Calculated properties

polar orthorhombic (Pca21) HfO2 with Mg on 3.12% of the cation sites and compensating vacancies on 1.56% of the O sites, (001) film at +2% biaxial strain, one quasi-random Hf31MgO63 cell, uniform polarization reversal with the polar and spacer layers swapping roles
functional: r²SCAN+rVV10
volume per cation site (TS): 34.17 Å³
computed bandgap energy (at the transition state): 4.30 eV

selenium-substituted Zn₀.₆₇Mg₀.₃₃O in the wurtzite structure at an anion-site concentration of 4.17%, zero stress, single Zn₃₂Mg₁₆O₄₆Se₂ SQS, lowest-energy unconstrained switching path found, 48 f.u. reversed
functional: r²SCAN+rVV10
volume per cation site (TS): 24.55 Å³
c/a ratio at the transition state: 1.584
computed bandgap energy (at the transition state): 1.89 eV

wurtzite-type GaN with lithium substituted on 4.17% and niobium on 4.17% of the cation sites, zero stress, single Ga₄₄Li₂Nb₂N₄₈ SQS, homogeneous polarization switching via the nonpolar h-BN-like phase
functional: r²SCAN+rVV10
volume per cation site (TS): 22.34 Å³
c/a ratio at the transition state: 1.421
computed bandgap energy (at the transition state): 1.77 eV

wurtzite-type AlN with calcium substituted on 16.7% and titanium on 16.7% of the cation sites, (0001) film, +2% biaxial strain, one Al₃₂Ca₈Ti₈N₄₈ SQS, lowest-barrier unconstrained switching path found, 48 f.u.
functional: r²SCAN+rVV10
volume per cation site (TS): 23.82 Å³
c/a ratio at the transition state: 1.510
computed bandgap energy (at the transition state): 1.72 eV

Pca2₁ ZrO₂ with 6.25% Lu on cation sites, compensated by vacancies on 1.56% of O sites, (111) film, +2% biaxial strain, one Zr₃₀Lu₂O₆₃ SQS, lowest-barrier unconstrained switching path found, 32 f.u.
functional: r²SCAN+rVV10
volume per cation site (TS): 34.63 Å³
computed bandgap energy (at the transition state): 4.11 eV

Pca2₁ Hf₀.₅Zr₀.₅O₂ with 12.5% La on cation sites, compensated by vacancies on 3.12% of O sites, (111) film, +2% biaxial strain, one Hf₁₄Zr₁₄La₄O₆₂ SQS, lowest-barrier unconstrained switching path found, 32 f.u.
functional: r²SCAN+rVV10
remark: the polar phase is strongly distorted; the saddle is unconfirmed
volume per cation site (TS): 35.68 Å³
computed bandgap energy (at the transition state): 4.01 eV

Ga-doped antipolar orthorhombic Pbca ZrO₂ with 6.25% Ga on the cation sites and 1.56% charge-compensating O vacancies on the O sites, polar-phase (001) in-plane lattice, ε∥ = +1%, this phase in its lowest-energy epitaxial orientation, single quasirandom Zr₃₀Ga₂O₆₃ supercell
functional: r²SCAN+rVV10
V per cation: 33.77 Å³
mean of the two in-plane normal stresses (positive in tension): 3.5 GPa

Pca2₁ HfO₂ with Y on 6.25% and Ta on 6.25% of the cation sites, polar-phase (001) in-plane lattice, ε∥ = +2%, this phase in its lowest-energy epitaxial orientation, single quasirandom Hf₂₈Y₂Ta₂O₆₄ supercell
functional: r²SCAN+rVV10
V per cation: 34.08 Å³
mean of the two in-plane normal stresses (positive in tension): 6.4 GPa

Pca2₁ ZrO₂ with 6.25% Nd on cation sites, compensated by vacancies on 1.56% of O sites, polar-phase (001) in-plane lattice, ε∥ = -2%, this phase in its lowest-energy epitaxial orientation, single quasirandom Zr₃₀Nd₂O₆₃ supercell
functional: r²SCAN+rVV10
V per cation: 34.36 Å³
mean of the two in-plane normal stresses (positive in tension): -1.0 GPa

antipolar orthorhombic (Pbca) ZrO2 with Ba on 6.25% of the cation sites and compensating vacancies on 3.12% of the O sites, clamped to the polar phase's (001) plane at 0% biaxial strain, in its own lowest orientation, one quasi-random Zr30Ba2O62 cell
functional: r²SCAN+rVV10
V per cation: 34.54 Å³
mean of the two in-plane normal stresses (positive in tension): 1.3 GPa

polar orthorhombic (Pca21) ZrO2 with La on 3.12% of the cation sites and H on 1.56% of the anion sites, stress-free, one quasi-random Zr31LaO63H cell, uniform polarization reversal with the polar and spacer layers swapping roles
functional: r²SCAN+rVV10
volume per cation site (TS): 34.34 Å³
computed bandgap energy (at the transition state): 4.48 eV

Hf₀.₅Zr₀.₅O₂:(La,F) in the polar Pca2₁ phase, 3.12% cation-site La and 1.56% anion-site F, all stresses relaxed to zero, one SQS model Zr₁₆Hf₁₅LaO₆₃F, homogeneous (not domain-wall) switching with polar and spacer layers swapped
functional: r²SCAN+rVV10
remark: another path to the same state is lower
volume per cation site (TS): 36.08 Å³
computed bandgap energy (at the transition state): 5.02 eV